Within r2SCAN, Ti2Ag3 (space group I4/mmm) is found to have a density of states within about 0.2 eV of the Fermi energy of 0.612 states/eV per atom, a spin polarisation in the vicinity of the Fermi level of -0.02 % and a largest single-site spin moment (m_max) of 0.920 μB.
Zr2TiMoSi4 (space group Pm) was studied in r2SCAN, where its density of states within about 0.2 eV of the Fermi energy equals 0.495 states/eV per atom.
Within WC, ZnPbTi4N2 (space group P-6m2) is found to have a density of states within about 0.2 eV of the Fermi energy of 0.617 states/eV per atom.
Hf4BP3 (space group Pm-3m) (at 1.5 GPa) was studied in PBEsol+SOC, where its density of states within about 0.2 eV of the Fermi energy equals 0.367 states/eV per atom.
Within OFR2, ZrGe2 (space group I4/mmm) is found to have a density of states within about 0.2 eV of the Fermi energy of 0.997 states/eV per atom, an average electron speed at the Fermi level of 3.881 10⁵ m/s and a ΔE relative to P6222 of 196.5 meV per atom.
Within LDA, Sc2SbSe (space group R-3m) (-3.6% biaxial strain in the (11-20) plane, other dimensions held) is found to have a density of states within about 0.2 eV of the Fermi energy of 0.472 states/eV per atom and an average electron speed at the Fermi level of 5.006 10⁵ m/s.
HfFeIr6 (space group Fm-3m) was studied in PBEsol (remark: not the ground state), where its density of states within about 0.2 eV of the Fermi energy equals 1.056 states/eV per atom, its spin polarisation in the vicinity of the Fermi level equals 30.28 % and its largest single-site spin moment (m_max) equals 2.418 μB.
Within SOGGA, RbAg3F6 (space group Cmmm) (at the lattice parameters of KAg3F6) is found to have a density of states within about 0.2 eV of the Fermi energy of 0.408 states/eV per atom.
Zr2FeRh (space group Cmmm) was studied in r2SCAN, where its density of states within about 0.2 eV of the Fermi energy equals 0.597 states/eV per atom, its spin polarisation in the vicinity of the Fermi level equals 25.76 % and its largest single-site spin moment (m_max) equals 1.810 μB.
Within AM05, MoRu2Zn (space group Fm-3m) is found to have a density of states within about 0.2 eV of the Fermi energy of 0.257 states/eV per atom, an average electron speed at the Fermi level of 4.794 10⁵ m/s, an arithmetic mean of the Voigt and Reuss shear moduli of 104.3 GPa, a VRH Young's modulus of 277.7 GPa, a C11 of 383.7 GPa and a C12 of 220.0 GPa.
TaPt4Ni4 (space group I4/mmm) was studied in WC, where its density of states within about 0.2 eV of the Fermi energy equals 1.166 states/eV per atom, its spin polarisation in the vicinity of the Fermi level equals -22.55 % and its largest single-site spin moment (m_max) equals 0.197 μB.
Within HISS+SOC, Ti5Ga3 (space group Cmmm) is found to have a density of states within about 0.2 eV of the Fermi energy of 0.458 states/eV per atom.
MnSnGe (space group I4mm) was studied in SCAN+rVV10, where its density of states within about 0.2 eV of the Fermi energy equals 0.495 states/eV per atom, its average electron speed at the Fermi level equals 6.863 10⁵ m/s, its spin polarisation in the vicinity of the Fermi level equals -8.48 % and its largest single-site spin moment (m_max) equals 3.331 μB.
Cs2CrBr6 (space group Fm-3m) (+3% strain along the [110] axis, no transverse cell relaxation) was studied in MS-B86bl, where its density of states within about 0.2 eV of the Fermi energy equals 1.713 states/eV per atom, its spin polarisation in the vicinity of the Fermi level equals 52.41 % and its largest single-site spin moment (m_max) equals 2.819 μB.
Sr2Au3Ag4 (space group Fmmm) was studied in HSE12, where its density of states within about 0.2 eV of the Fermi energy equals 0.261 states/eV per atom.
Within PBEsol, Cu2ZnGaTe4 (space group I-4) (ε_[100] = -1%, uniaxial) is found to have a density of states within about 0.2 eV of the Fermi energy of 0.408 states/eV per atom, a strain energy per atom of 0.502 meV per atom and a stress along the uniaxial loading direction (positive for tension) of -0.588 GPa.
Within MS1, Ti4Si2CN (space group P-3m1) is found to have a density of states within about 0.2 eV of the Fermi energy of 0.372 states/eV per atom.
Sc5Ag4In (space group P4/mmm) (under biaxial strain of +1.5% in the (001) plane) was studied in WC, where its density of states within about 0.2 eV of the Fermi energy equals 0.905 states/eV per atom.
Within r2SCAN, Co7Sn (space group Fm-3m) (on the lattice of Rh7Sn) is found to have a density of states within about 0.2 eV of the Fermi energy of 0.872 states/eV per atom, a spin polarisation in the vicinity of the Fermi level of -67.88 % and a largest single-site spin moment (m_max) of 2.003 μB.
Within PBEsol, fluorite-type germanium dioxide is found to have a density of states within about 0.2 eV of the Fermi energy of 0.105 states/eV per atom.
Within r2SCAN, Ti2MnPt2CuIn2 (space group P-4m2) (at the lattice parameters of Ti2MnPt2CuAl2) is found to have a density of states within about 0.2 eV of the Fermi energy of 0.297 states/eV per atom, an arithmetic mean of the Voigt and Reuss shear moduli of 83.11 GPa, a VRH Young's modulus of 227.0 GPa, a C11 of 432.9 GPa, a C12 of 148.9 GPa and a C13 of 260.3 GPa.
Within N12, Mn3Pt7 (space group C2/m) (ε_[010] = -3%, uniaxial) is found to have a density of states within about 0.2 eV of the Fermi energy of 0.857 states/eV per atom, a spin polarisation in the vicinity of the Fermi level of 23.84 % and a largest single-site spin moment (m_max) of 3.693 μB.
Sr2Rh4NiP3 (space group P-4m2) (under biaxial strain of +2% in the (100) plane) was studied in HSE06, where its density of states within about 0.2 eV of the Fermi energy equals 0.318 states/eV per atom, its spin polarisation in the vicinity of the Fermi level equals -2.52 % and its largest single-site spin moment (m_max) equals 0.896 μB.
Within rev-vdW-DF2, Ta2WGe2 (space group P4/mbm) is found to have a density of states within about 0.2 eV of the Fermi energy of 0.549 states/eV per atom.